First-principles data

compound, system, theory, remark, d_min(Ru_ads-Ru_surf) [Å], "shortest Cl-Ru distance (adsorbate Cl, surface Ru) [Å]", "r_max(Ru–Cl), adsorbate-internal bonds [Å]"
RuCl4 on C2H5/Ru(0001) at a precoverage of 4.9 C2H5/nm², 1.02 nm² cell, rev-vdW-DF2, "the layer rearranges into a higher form than its reference, and a lower one may exist; the layer has a lower arrangement that the search missed; the search may have missed a lower arrangement of the layer", 2.39, 2.36, 2.38